Simulation summary

- polar orthorhombic (Pca21) ZrO₂ with Sr on 3.12% of the cation sites and Ta on 6.25% of the cation sites, fully relaxed, one Zr₂₉Ta₂SrO₆₄ SQS, uniform switching through the tetragonal P4_2/nmc structure: r2SCAN meta-GGA (remark: the same calculation in r2SCAN+rVV10 missed its lab check; real films switch at far lower fields) Ec,int from the path's maximum slope, forward direction 11.1 MV/cm, ideal coercive field from the steepest point of the switching energy profile, backward 9.7 MV/cm
- C (Fd-3m), Zr on C's site, in its lowest form at each charge: HSE06 hybrid DFT relaxation volume in charge state -1 with the Fermi level at the valence band maximum 16.3 Å³, relaxation volume at charge -1, Fermi level at the bottom of the conduction band 15.5 Å³, minimum dE_f/dε over defect orientations for biaxial tensile strain in the (001) plane, q = -1, EF at the VBM -886 meV/%, biaxial strain coefficient of the defect formation energy ((001) plane, tensile positive), highest value over all orientations, charge state -1, Fermi energy at the valence-band edge -759 meV/%, minimum ∂E_form/∂ε over orientations, uniaxial tension along [110] with lateral relaxation, charge state -1, Fermi level at Ev -439 meV/%, max. dE_f/dε over orientations (uniaxial stress ∥ [110], tensile ε > 0, q = -1, EF = E_VBM) -376 meV/%
- HF₂⁻(aq) cleavage of the Si-C linkage of SiF₃-CH=CH₂, a cluster representing a low-k film as made or after plasma, with 3 extra explicit water molecules and 1 M etchant, via an associative route: LC-ωPBE-D3(BJ)/SMD//B3LYP-D4 (remark: this method missed its lab check) activation free energy at 25 °C (largest rise from the reactants or any earlier minimum) 86.9 kJ/mol, log10(k_Eyring/s⁻¹) per bond at 25 °C with 1 mol/L etchant -2.4
- reaction cyclo[C(CH2CH3)CH2CH2CHCH]* → EtCpH* + H* on Al-terminated NiAl(100), EtCpH: 1-ethylcyclopentadiene: RPBE//rev-vdW-DF2 (remark: not checked against measurements) reaction energy with each species adsorbed separately -0.38 eV
- surface step WOF₄* + Si* → WOF₃* + SiF* on the Si-terminated tetragonal WSi₂(112) surface carrying 14.5 preadsorbed Si per nm², slab area 1.24 × 10⁻¹⁴ cm² per cell: rev-vdW-DF2 (remark: this method missed its lab check on clean surfaces' barriers; the surface itself rearranges; the layer rearranges into a higher form than its reference, and a lower one may exist; the search may have missed a lower arrangement of the layer; the clean surface was searched harder than the layer; it binds differently on the clean surface) ΔEa,app (covered − clean), with gas-phase reference states 0.48 eV
- a-In–Ga–Zn–O with cation ratio In:Ga:Zn = 10:1:1, O atom (bonded to 2 In, 1 Ga and 1 Zn; 3.04 Å from the defect) at interstitial H (charge -1; as H on metal; nearest metals In at 1.8 Å, Zn at 2.7 Å, In at 2.9 Å, In at 3.3 Å and Ga at 3.3 Å): r2SCAN meta-GGA (remark: such values missed their lab check; a learned potential made the glass; the structure isn't a minimum in HSE06; usually not the lowest form at this charge) oxygen-17 quadrupolar coupling C_Q 1.46 MHz, EFG asymmetry parameter η 0.11
- alpha-Al₂O₃, C(O)-N(O), charge 0, C1 symmetry, atom: the defect's N, with 1 C and 3 Al as neighbours: r2SCAN meta-GGA Einstein frequency along the stiffest axis (all other atoms fixed) 755 1/cm, middle principal Einstein frequency of the atom with the rest of the lattice held fixed 675 1/cm, lowest principal Einstein frequency of the atom with the rest of the lattice held fixed 540 1/cm
- ordered ZnSe₀.₂₅S₀.₇₅ (P4̄3m), Cr(Zn) defect, atomically ordered alloy, growth limit most favourable to defect formation, chromium and zinc chemical potentials of -0.06 and -0.14 eV, respectively, measured from the elements: r2SCAN with HSE06 band edges (remark: not checked against measurements) formation energy at the VBM for charge state +2 -0.30 eV, formation energy at the VBM for charge state +1 -0.07 eV, formation energy at the VBM for charge state 0 0.97 eV, formation energy at the VBM for charge state -1 3.31 eV, formation energy at the VBM for charge state -2 7.05 eV, formation energy for EF in the middle of the band gap 0.97 eV
- SiO2 on Si(001) (model 3), Si vacancy with added H (charge +1; 3.1 Å into the Si from the interface; nearest its centre are H at 0.6 Å, Si at 1.9 Å and Si at 2.1 Å) in a stack: PBEsol on HSE06 geometries (remark: atoms' shifts narrowly missed their lab check; one small model of the interface; atoms move off their sites) initial-state Si 2p XPS shift produced by the defect at a single atomic site 3.5 Å from its center 0.10 eV, defect-induced initial-state Si 2p binding-energy shift for one atom 3.6 Å from the defect center (3rd highest value among 3 site types at that distance) 0.00 eV, defect-induced Si 2p core-level binding energy shift (initial-state approximation, single atom at 3.6 Å from the defect centre, 2nd highest in value of 3 groups there) 0.24 eV, defect-induced Si 2p core-level binding energy shift (initial-state approximation, single atom at 3.6 Å from the defect centre, highest-valued of 3 groups there) 0.33 eV, initial-state Si 2p XPS shift produced by the defect at a single atomic site 3.8 Å from its center 0.14 eV, initial-state Si 2p XPS shift produced by the defect at a single atomic site 3.9 Å from its center 0.36 eV
- cubic GaSb, V(Sb)-Hᵢ, charge 0, Cs symmetry, atom: the defect's H, with 1 Ga as neighbours: r2SCAN meta-GGA Einstein frequency along the stiffest axis (all other atoms fixed) 1811 1/cm, middle principal Einstein frequency of the atom with the rest of the lattice held fixed 478 1/cm, lowest principal Einstein frequency of the atom with the rest of the lattice held fixed 473 1/cm
- bare Ru(0001) surface, band of the bend of CH bonded to two C and two Ru (mixed with the skeletal bend at CH bonded to two C and two Ru; bend of CH bonded to two C and Ru; the lower in wavenumber of 2 such; one mode per cell) at the reacting site after the step RuCp2 → Ru(C5H5)* + C5H5*, computational cell 1.0 nm² in area: rev-vdW-DF2 (remark: such values missed their lab check in r2SCAN+rVV10; the product may have lower forms) wave number (harmonic) 760 1/cm
- the gas-phase dissociative ionization e⁻ + Se(NH2)(OtBu) → Se(NH2) + OtBu⁺ (rearranged) + 2 e⁻: PBE0-D3(BJ)//ωB97X-D3(BJ) (remark: not checked against measurements) 0 K thermochemical limit for the reaction 8.07 eV
- solid Ti(hmds)2(NMe2)Cl, molecular crystal, space group P21/c, 8 formula units per primitive cell, hypothetical packing copied from the Zr analogue: rev-vdW-DF2 volumetric mass density 1.194 g cm⁻³, unique-axis length 28.953 angstrom
- Rh(EtCp)(chd) adsorbed on Rh(211) precovered with 7.9 NH per nm², 1.78 nm² cell, chd: 1,3-cyclohexadiene: r2SCAN+rVV10//rev-vdW-DF2 (remark: the same calculation in rev-vdW-DF2 missed its lab check on clean surfaces; an adsorbate's ring lies on the surface, and has nearly left its metal; the slab's lower magnetic state isn't used; it binds differently on the clean surface) adsorption energy difference from the bare surface (positive if weaker) 2.85 eV
- amorphous Ga-Zn-O with Ga:Zn = 2:1, Zn atom (bonded to 4 O; 3.43 Å from the defect) at an O vacancy holding two H (charge 0; as two H on metals; the missing O was bonded to 2 Ga and 2 Zn; nearest metals Zn at 1.7 Å, Ga at 2.0 Å, Ga at 2.2 Å, Zn at 2.4 Å and Zn at 3.5 Å): r2SCAN meta-GGA (remark: not checked against measurements; a learned potential made the glass; with the core hole its sign may differ) ΔEB(Zn 1s, initial state) with respect to the pristine-film Zn average 0.10 eV, initial-state Zn 1s core-level shift (CLS) from the same atom's binding energy in the pristine structure 0.08 eV
- diamond cubic Si (Fd3̄m), N(Si)-Cᵢ, net magnetization 1 μB (q = 0), 0 μB (q = -1): HISS (remark: such values missed their lab check) E(q = 0, Req of q = -1) − E(q = 0, Req of q = 0) 0.20 eV, Huang–Rhys factor S for relaxation in charge state 0 from the geometry of charge state -1 6.5, effective vibrational energy ħΩ of the charge 0 state along the 0/-1 configuration coordinate 31 meV, E(q = -1, Req of q = 0) − E(q = -1, Req of q = -1) 0.18 eV, Huang–Rhys factor S for relaxation in charge state -1 from the geometry of charge state 0 5.3, effective vibrational energy ħΩ of the charge -1 state along the 0/-1 configuration coordinate 34 meV
- reaction Ta(Cp)* → Ta* + (Cp)* on Si-terminated TaSi2(10-12) precovered with 15.7 Si per nm², slab area 1.53 × 10⁻¹⁴ cm² per cell: harmonic transition-state theory on RPBE//rev-vdW-DF2 (remark: the surface itself rearranges; the layer has a lower arrangement that the search missed; the layer is metastable; DFT didn't follow the whole path) log10 of the forward rate constant in s⁻¹ at 200 °C -23.8, log10 of the forward rate constant in s⁻¹ at 300 °C -17.3, log10 of the forward rate constant in s⁻¹ at 400 °C -12.7
- amorphous In-Ga-O with In:Ga = 3:1, O atom (bonded to 3 In and 1 Ga; 3.94 Å from the defect) at interstitial H (charge +1; as a hydroxyl; nearest metals Ga at 2.5 Å, In at 2.5 Å, Ga at 2.7 Å, In at 2.7 Å and Ga at 3.0 Å): LAK on r2SCAN geometries (remark: such values missed their lab check; a learned potential made the glass; includes a lasting rearrangement of the glass) oxygen-17 quadrupolar coupling C_Q 2.33 MHz
- baddeleyite-type HfO₂, S(O)-V(O), on O bonded to 3 Hf at 2.08 Å on average and O bonded to 3 Hf at 2.08 Å on average, magnetization 1 μB per cell at charge +1 and 0 μB per cell at charge 0, not the lowest-energy form at charge 0: HISS (remark: such barriers missed their lab check, and real ones can be far lower) electron capture barrier Eb (classical, CCD, initial charge state q = +1) 0.09 eV, nonradiative electron capture barrier in the Marcus approximation, charge state +1 before capture 0.06 eV
- ionization of [Cd(C₂H₆O₇P₂)(H₂O)₄] in water to its conjugate base [Cd(C₂H₅O₇P₂)(H₂O)₄]⁻ and H⁺, ligand, in any protonation state: 1-hydroxyethane-1,1-diphosphonate: r2SCAN-D4/SMD//B3LYP-D4 with 12 explicit outer waters (remark: the same calculation in ωB97M-V/SMD missed its lab check; the method's mean absolute error on like measurements is 2.6 log units) dissociation constant (pKa, 25 °C) 4.7
- a-In–Ga–Zn–O with cation ratio In:Ga:Zn = 1:4:1, O atom (bonded to 3 Ga; 3.02 Å from the defect) at an O vacancy holding one H (charge -1; as H on metal; the missing O was bonded to 3 Ga; nearest metals Ga at 1.5 Å, Ga at 2.1 Å, Ga at 2.4 Å, Ga at 3.7 Å and Ga at 3.8 Å): HSE06 on r2SCAN geometries (remark: such values missed their lab check; a learned potential made the glass; metals trap two of the electrons, and in HSE06 such forms are almost never as stable as charge +1) oxygen-17 quadrupolar coupling C_Q 6.11 MHz
- S adsorbed on clean Ag(111), coverage 13.9 nm⁻², periodic surface cell, 0.86 nm² in area: r2SCAN+rVV10 (remark: a rebuilt layer, which a real surface needn't reach) mean Bader charge on the unmodified surface, lifted Ag bonded to 2 added S -0.01 e, average Bader charge after modification on lifted surface Ag bonded to 2 added S 0.32 e, average length of the intact Ag–Ag back bonds before surface modification, for a lifted surface Ag that binds 2 added S 2.881 angstrom, average length of the intact Ag–Ag back bonds after surface modification, for a lifted surface Ag bonded to 2 added S 2.984 angstrom
- an N vacancy near the interface of pseudomorphic Al0.25Ga0.75N on GaN(0001), 3.5 Å into the Al0.25Ga0.75N from interface 1, the Ga face, (0001), of GaN against Al0.25Ga0.75N, total charge +1, reaction: the N vacancy + H2 → 2 H on its cations: HISS (remark: one path at one site in one model; the H2 is bound to the site; not checked against measurements) forward reaction barrier 0.19 eV, energy of the transition state relative to the final state 2.06 eV, energy of the final state relative to the initial state -1.87 eV
- the reaction Cu(P(CH3)3)(acac)* → Cu(P(CH3)3)* + acac* on Al-terminated θ-CuAl2(001) precovered with 21.9 Cu per nm², 1.83 nm² cell, acac: acetylacetonate: r2SCAN+rVV10//rev-vdW-DF2 (remark: the same calculation in rev-vdW-DF2 missed its lab check on clean surfaces' barriers; the surface itself rearranges; a bond is so stretched that an adsorbate may be little more than its pieces; the layer rearranges into a lower form than its reference; an adsorbed state may be short-lived; it may split as it lands; the saddle has no imaginary mode on a rigid slab; counts from the reactant's rearranged layer; the layer is metastable) activation energy from the adsorbed reactant 0.35 eV